We ran PBEsol on tetragonal Al₃N₃O₄Ti₂ (I4̄m2) (at 8 GPa) and found that its mean density of states in a window of roughly ±0.4 eV centred on EF is 0.327 states/eV per atom.
We ran rVV10 on Au8WSSe6 (P3m1) (on the lattice of In8WSSe6) and found that its mean nearest-neighbour distance is 2.519 Å and its average first-shell bond length around the Au site is 2.645 Å.